1. Mg<sub>4</sub>Hf<sub>2</sub>Zr<sub>2</sub>Cu<sub>3</sub>AgIn<sub>4</sub> in Cmm2: DFT-r2SCAN heat of formation -0.10 eV per atom
2. intermetallic MoCo<sub>8</sub> in I4/mmm: DFT-r2SCAN (remark: doubtful) lowest q = 0 optical phonon frequency ν<sub>opt</sub> (minus sign if imaginary) 154.3 cm⁻¹
3. intermetallic Cs<sub>2</sub>CaMgBi<sub>2</sub> in P-4m2: DFT-HSE06 electron effective mass m* 0.13 m₀
4. intermetallic Mg<sub>2</sub>AuAg, (110)-cut slab, around 9 angstroms thick, outermost silver swapped out for palladium: DFT-HSE06 theoretical band gap 0.00 eV
5. strontium titanium palladium arsenide (Sr<sub>2</sub>TiPd<sub>3</sub>As<sub>4</sub>) in P-4m2: vdW-DF3-opt2 DOS near E<sub>F</sub> (about ±0.4 eV) 0.483 states/eV per atom
6. (0 1 0)-oriented intermetallic Ba<sub>2</sub>Au<sub>6</sub>AgZn surface in C2/m, 10.3 Å thick film: HSE12s electron work function 3.93 eV
7. intermetallic TaPt in Pmma: DFT-PBEsol lowest q = 0 optical phonon frequency ν<sub>opt</sub> (minus sign if imaginary) 67.05 cm⁻¹
8. (11-20)-oriented intermetallic CoNiCu<sub>2</sub> surface in P-6m2, 7.4 Å thick film: DFT-r2SCAN surface energy γ 2.17 J/m²